compound  case  method  remark  log10(equilibrium coverage) of the molecularly adsorbed species at 250 °C, as a fraction of sites and with reactions neglected
amorphous SiO2 surface bearing 4.1 OH groups per nm²  tetrakis(dimethylamido)hafnium adsorbed on a full inhibitor layer of 1,3-diisopropylimidazol-2-ylidene (bound by IiPr + H* → C9H17N2*; 0.7 per nm²), 10 Pa gas pressure, 1.45 nm² cell  transition-state theory on ωB97M-V//r²SCAN+rVV10  not checked against measurements; one patch of a glass that a learned potential made; the slab has a lower form; with estimated vibrations  -4.4